Computed values

V_O near the a-HfO2/a-InGaZnO4 interface, 0.5 Å into the amorphous InGaZnO4 from interface 2, total charge +2, reaction: H in the O vacancy + H on a nearby anion → the vacancy + H2 by r2SCAN + harmonic transition-state theory (remark: one path at one site in one model; the reactants have a lower arrangement; only H's modes are counted; no tunnelling; not checked against measurements) -> kinetic isotope effect on the forward rate, hydrogen over deuterium (at 125 °C) 2.3, kinetic isotope effect on the forward rate, hydrogen over deuterium (at 400 °C) 1.9
a Si dangling bond (backed by three C) near the interface of SiO2 on the polar faces of 4H-SiC (model 3), 0.6 Å into the 4H-SiC from interface 1, the Si face, (0001), of 4H-SiC against SiO2, total charge +1, reaction: Si-H + H in a bond of the channel → bare Si + H2 by r2SCAN + harmonic transition-state theory (remark: one path at one site in one model; only H's modes are counted; no tunnelling; the same calculation in HSE06 missed its lab check) -> kinetic isotope effect on the forward rate, hydrogen over deuterium (at 125 °C) 2.7, kinetic isotope effect on the forward rate, hydrogen over deuterium (at 400 °C) 1.9, kinetic isotope effect on the reverse rate, hydrogen over deuterium (at 125 °C) 1.8, kinetic isotope effect on the reverse rate, hydrogen over deuterium (at 400 °C) 1.9